First-principles data

Crystal, Case, Theory, Remark, Result
bare rutile TiO2(110), "ordered monolayer of the thiol C6H6S (R-SH → RS* + H*, R = phenyl, H* on a surface anion), 2.61 molecules per nm², 1 per cell", optB88-vdW on rev-vdW-DF2 geometries, this kind of calculation missed its lab check; sensitive to the slab's thickness; such changes were mostly too negative, "change in work function on coating (the step in the vacuum level, with no band bending) -0.56 eV"
clean RuAl(110), "ordered monolayer of the carboxylic acid C12H25NO2 (R-COOH → RCOO* + ½ H2, R = 11-aminoundecyl), 5.32 molecules per nm², 2 per cell", BEEF-vdW on rev-vdW-DF2 geometries, this kind of calculation missed its lab check; r2SCAN+rVV10's magnetism here may be an artefact; such changes were mostly too negative, change in work function on coating -1.78 eV
bare Cu(100), "ordered monolayer of the carboxylic acid C12H25NO2 (R-COOH → RCOO* + ½ H2, R = 11-aminoundecyl), 5.26 molecules per nm², 2 per cell", rev-vdW-DF2, this kind of calculation missed its lab check; such changes were mostly too negative, change in work function on coating -1.78 eV
clean Rh(111), "ordered monolayer of the thiol C12H23F3S (R-SH → RS* + ½ H2, R = 12,12,12-trifluorododecyl), 4.02 molecules per nm², 1 per cell", BEEF-vdW on rev-vdW-DF2 geometries, this kind of calculation missed its lab check; such changes were mostly too negative, change in work function on coating -0.21 eV
clean Ir(111), "ordered monolayer of the alkyne C10H18 (R-C≡CH → RCC* + ½ H2, R = octyl), 4.49 molecules per nm², 2 per cell", optB88-vdW on rev-vdW-DF2 geometries, this kind of calculation missed its lab check; such changes were mostly too negative; noisy by about 0.05 eV, change in work function on coating -1.86 eV
clean GaN(101̄0), "ordered monolayer of the carboxylic acid C7H5F9O2 (R-COOH → RCOO* + H*, R = 1H,1H,2H,2H-perfluorohexyl, H* on a surface anion), 2.03 molecules per nm², 1 per cell", rev-vdW-DF2, this kind of calculation missed its lab check; such changes were mostly too negative, "change in work function on coating (the step in the vacuum level, with no band bending) -0.08 eV"
bare Ni(111), "ordered monolayer of the thiol C12H10S (R-SH → RS* + ½ H2, R = biphenyl-4-yl), 3.85 molecules per nm², 2 per cell", r2SCAN+rVV10 on rev-vdW-DF2 geometries, this kind of calculation missed its lab check; such changes were mostly too negative, change in work function on coating -1.38 eV
bare AlN(10-10), "ordered monolayer of the carboxylic acid C12H22O2 (R-COOH → RCOO* + H*, R = undec-10-enyl, H* on a surface anion), 3.24 molecules per nm², 1 per cell", optB88-vdW on rev-vdW-DF2 geometries, this kind of calculation missed its lab check; such changes were mostly too negative, "change in work function on coating (the step in the vacuum level, with no band bending) -1.27 eV"
clean Ta(110), "ordered monolayer of the phosphonic acid C18H39O3P (R-PO(OH)2 → RPO3* + H2, R = octadecyl), 5.21 molecules per nm², 2 per cell", rev-vdW-DF2, this kind of calculation missed its lab check; such changes were mostly too negative, change in work function on coating -2.93 eV
clean Ru(101̄0), "ordered monolayer of the amine C12H27N (R-NH2 → RNH2*, R = dodecyl), 4.36 molecules per nm², 1 per cell", optB88-vdW on rev-vdW-DF2 geometries, this kind of calculation missed its lab check; such changes were mostly too negative; noisy by about 0.05 eV, change in work function on coating -2.86 eV
clean MgO(100), "ordered monolayer of the carboxylic acid C13H26O2 (R-COOH → RCOO* + H*, R = dodecyl, H* on a surface anion), 3.25 molecules per nm², 2 per cell", BEEF-vdW on rev-vdW-DF2 geometries, this kind of calculation missed its lab check; such changes were mostly too negative, "change in work function on coating (the step in the vacuum level, with no band bending) 0.87 eV"
"hydroxylated rutile SnO2(110), with 4.7 terminal OH and 4.7 bridging OH per nm²", "ordered monolayer of the silanetriol C6H8O3Si (O-H* + R-Si(OH)3 → O-Si(OH)2R* + H2O, R = phenyl), 3.11 molecules per nm², 2 per cell", optB88-vdW on rev-vdW-DF2 geometries, this kind of calculation missed its lab check; sensitive to the slab's thickness; such changes were mostly too negative; the silanes aren't cross-linked; includes a rearrangement of the surface, "change in work function on coating (the step in the vacuum level, with no band bending) 0.33 eV"
bare Al(111), "ordered monolayer of the phosphonic acid C11H26NO3P (R-PO(OH)2 → RPO3H* + ½ H2, R = 11-aminoundecyl), 4.84 molecules per nm², 1 per cell", optB88-vdW on rev-vdW-DF2 geometries, this kind of calculation missed its lab check; such changes were mostly too negative; noisy by about 0.05 eV; a thicker slab binds a little more weakly, change in work function on coating -2.16 eV
"bare tetragonal SrTiO3(001), SrO-ended", "ordered monolayer of the alcohol C4H10O (R-OH → RO* + H*, R = butyl, H* on a surface anion), 4.95 molecules per nm², 3 per cell", rev-vdW-DF2, this kind of calculation missed its lab check; such changes were mostly too negative, "change in work function on coating (the step in the vacuum level, with no band bending) 1.83 eV"
pristine (101̄0) surface of wurtzite ZnO, "ordered monolayer of the alcohol C18H38O (R-OH → RO* + H*, R = octadecyl, H* on a surface anion), 4.47 molecules per nm², 3 per cell", optB88-vdW on rev-vdW-DF2 geometries, "this kind of calculation missed its lab check; such changes were mostly too negative; protons moved, so the layer isn't quite the equation's product", "change in work function on coating (the step in the vacuum level, with no band bending) -0.98 eV"
clean Pt(111), "ordered monolayer of the carboxylic acid C11H5F17O2 (R-COOH → RCOO* + ½ H2, R = 1H,1H,2H,2H-perfluorodecyl), 2.5 molecules per nm², 1 per cell", BEEF-vdW on rev-vdW-DF2 geometries, this kind of calculation missed its lab check; such changes were mostly too negative, change in work function on coating 0.15 eV
hydroxylated (0001) surface of α-Al₂O₃ with a bridging OH coverage of 15.3 per nm², "ordered monolayer of the aminosilane C15H35NOSi (O-H* + R-SiMe2(NMe2) → O-SiMe2R* + HNMe2, R = 11-hydroxyundecyl), 2.56 molecules per nm², 2 per cell", optB88-vdW on rev-vdW-DF2 geometries, this kind of calculation missed its lab check; such changes were mostly too negative, "change in work function on coating (the step in the vacuum level, with no band bending) -0.38 eV"
β-Si3N4(0001) with 6.0 OH and 6.0 NH per nm², "ordered monolayer of the silanetriol C11H24O3Si (O-H* + R-Si(OH)3 → O-Si(OH)2R* + H2O, R = undec-10-enyl), 4 molecules per nm², 2 per cell", BEEF-vdW on rev-vdW-DF2 geometries, this kind of calculation missed its lab check; such changes were mostly too negative; the silanes aren't cross-linked, "change in work function on coating (the step in the vacuum level, with no band bending) -1.21 eV"
clean TiN(100), "ordered monolayer of the alcohol C10H5F17O (R-OH → RO* + ½ H2, R = 1H,1H,2H,2H-perfluorodecyl), 2.8 molecules per nm², 1 per cell", BEEF-vdW on rev-vdW-DF2 geometries, this kind of calculation missed its lab check; such changes were mostly too negative, change in work function on coating 0.92 eV
clean Co(0001), "ordered monolayer of the phosphonic acid C10H6F17O3P (R-PO(OH)2 → RPO3* + H2, R = 1H,1H,2H,2H-perfluorodecyl), 2.72 molecules per nm², 1 per cell", r2SCAN+rVV10 on rev-vdW-DF2 geometries, this kind of calculation missed its lab check; such changes were mostly too negative, change in work function on coating 0.64 eV
bare Ti(0001), "ordered monolayer of the amine C6H7N (R-NH2 → RNH2*, R = phenyl), 3.37 molecules per nm², 1 per cell", r2SCAN+rVV10 on rev-vdW-DF2 geometries, "this kind of calculation missed its lab check; r2SCAN+rVV10's magnetism here may be an artefact; such changes were mostly too negative; a ring has leant over, and binds through its carbons; without spin, though the layer may be magnetic", change in work function on coating -2.30 eV